Calculated properties

Task: estimate the transition-state theory on r2SCAN+rVV10 result for the ligand transfer F* + Hhfac → hfac* + HF, which hands hfac to a top Si atom (originally bonded to 3 N and 1 F) on β-Si₃N₄(0001) with F and NH coverages of 6.0 and 6.0 nm⁻², respectively (A = 1.50 nm² per surface cell) (remark: this method missed its lab check on barriers).
Answer: log10 of the rate constant (s⁻¹) from the adsorbed state at 150 °C -12.6, log10 of the rate constant (s⁻¹) from the adsorbed state at 250 °C -7.8 and log10 of the rate constant (s⁻¹) from the adsorbed state at 350 °C -4.6

Q: What does transition-state theory on rev-vdW-DF2//r2SCAN+rVV10 give for the etch step (*O)3Si(CF3) + HCl(g) → (*O)3SiCl + CHF3(g) (HCl replacing CF3) on OH-terminated SiO₂(101) (α-cristobalite, single silanols, 4.9 OH nm⁻²) (1.63 nm² slab model) (remark: r2SCAN+rVV10 missed its lab check on barriers)?
A: The log10 of the rate constant in s⁻¹ for reaction from the adsorbed state at 25 °C is -31.2, the log10 of the rate constant in s⁻¹ for reaction from the adsorbed state at 250 °C is -12.5 and the log10 of the rate constant in s⁻¹ for reaction from the adsorbed state at 600 °C is -2.5.

Q: What does transition-state theory on ωB97M-V//r2SCAN+rVV10 with a CCSD(T) cluster correction give for the etch step (*Ge)3GeF + H2O(g) + H2O(g) → (*Ge)3Ge(OH) + HF(g) + H2O(g) (H2O replacing F, with a second H2O as the proton's relay) on F-terminated Ge(111) with one F per top-layer Ge atom (A = 1.25 nm² per surface cell) (remark: r2SCAN+rVV10 missed its lab check on barriers; the products lie above the transition state)?
A: The log10 of the rate constant (s⁻¹) from the adsorbed state at 25 °C is 10.6, the log10 of the rate constant (s⁻¹) from the adsorbed state at 250 °C is 11.6 and the log10 of the rate constant (s⁻¹) from the adsorbed state at 600 °C is 12.0.

Task: estimate the transition-state theory on ωB97M-V//r2SCAN+rVV10 result for the reaction SiCl3* → SiCl2* + Cl* (further dissociation; following Si2Cl6 → SiCl3* + SiCl3*; the grafted Si is bonded to one O of the surface; SiCl3 = trichlorosilyl) on bare α-Al₂O₃ surface with (0001) orientation (lateral cell area of 1.37 nm²) (remark: not checked against measurements).
Answer: log10 of the rate constant in s⁻¹ from the start of the path at 100 °C 11.5, log10 of the rate constant in s⁻¹ from the start of the path at 200 °C 11.8, log10 of the rate constant in s⁻¹ from the start of the path at 300 °C 12.0 and log10 of the rate constant in s⁻¹ from the start of the path at 400 °C 12.1

Q: What does transition-state theory on HSE06-D3(BJ)//r2SCAN+rVV10 with a ωB97M-V cluster correction give for the reaction Si-H* + Cu(hfac)(vtms) → Si-Cu(vtms)* + Hhfac (ligand exchange on a hydrogen-ended surface; vtms = vinyltrimethylsilane) on H-terminated Si(100)-(2×1) with one H per dimer atom (lateral cell size 1.18 nm²) (remark: not checked against measurements; crowded by its periodic images; the products lie above the transition state)?
A: The log10 of the rate constant (s⁻¹) for reaction from the adsorbed state at 100 °C is -1.9, the log10 of the rate constant (s⁻¹) for reaction from the adsorbed state at 200 °C is 1.3, the log10 of the rate constant (s⁻¹) for reaction from the adsorbed state at 300 °C is 3.4 and the log10 of the rate constant (s⁻¹) for reaction from the adsorbed state at 400 °C is 4.9.

Q: What does transition-state theory on RPBE//r2SCAN+rVV10 give for the reaction Cl* + H* → HCl(g) (recombinative desorption) at two top atoms that face each other across a trough (Si-Cl and Ge-H) on otherwise H-covered Si(110) (1.25 nm² cell) (remark: r2SCAN+rVV10 missed its lab check on barriers)?
A: The log10(k/s⁻¹) at 400 °C is -3.5, the log10(k/s⁻¹) at 600 °C is 0.5, the log10(k/s⁻¹) at 800 °C is 3.1 and the log10(k/s⁻¹) at 1000 °C is 4.8.

Q: What does transition-state theory on r2SCAN+rVV10 give for the reaction O-H* + ZnEt2 → O-ZnEt* + C2H6 (first ligand exchange) on hydroxylated wz-ZnO(10-10) surface bearing 3.0 terminal and 3.0 bridging OH plus 3.0 H₂O per nm² (lateral cell area of 1.34 nm²) (remark: this method missed its lab check on barriers)?
A: The log10 of the rate constant in s⁻¹ from the adsorbed state at 100 °C is 7.9, the log10 of the rate constant in s⁻¹ from the adsorbed state at 200 °C is 9.1, the log10 of the rate constant in s⁻¹ from the adsorbed state at 300 °C is 9.8 and the log10 of the rate constant in s⁻¹ from the adsorbed state at 400 °C is 10.4.

Q: What does transition-state theory on r2SCAN+rVV10 give for the reaction H* + H* → H2(g) (recombinative desorption) at an adatom and the nearest rest atom (Ge-H and Sn-H) on Ge(111)-2×2 with adatoms, otherwise clean (lateral cell area of 1.66 nm²) (remark: this method missed its lab check on barriers)?
A: The log10(k/s⁻¹) at 300 °C is 3.3, the log10(k/s⁻¹) at 400 °C is 4.7 and the log10(k/s⁻¹) at 500 °C is 5.8.

Q: What does transition-state theory on RPBE//r2SCAN+rVV10 give for the etch step *Ta + *Br → TaBr(g) (the Ta is an adatom, and takes Br from the terrace) on Ta(110) with 0.8 Br/nm² on the terrace (A = 1.23 nm² per surface cell) (remark: not checked against measurements; a higher saddle may lie on the way; its electronic state is in doubt; the products lie above the transition state)?
A: The log10(k/s⁻¹) for barrier crossing at 25 °C is 5.6, the log10(k/s⁻¹) for barrier crossing at 250 °C is 8.6 and the log10(k/s⁻¹) for barrier crossing at 600 °C is 10.1.

Q: What does transition-state theory on HSE06-D3(BJ)//r2SCAN+rVV10 give for the reaction ZnEt* → Zn* + Et* (further dissociation; following ZnEt2 → ZnEt* + Et*; the grafted Zn is bonded to one O of the surface) on bare monoclinic ZrO2(-111) (1.33 nm² cell) (remark: not checked against measurements; the saddle may be that of another motion)?
A: The log10(k/s⁻¹) at 100 °C is -15.7, the log10(k/s⁻¹) at 200 °C is -9.9, the log10(k/s⁻¹) at 300 °C is -6.0 and the log10(k/s⁻¹) at 400 °C is -3.4.